Calculated properties

Calculations on V5WMo4 (P4/mmm) with r2SCAN yield a shear modulus of 65.1 GPa, a Young's modulus of 179 GPa, a Poisson ratio of 0.38, a density of 9.54 g/cm³, a hydrostatic bulk modulus of 242 GPa and a universal anisotropy index of 1.4.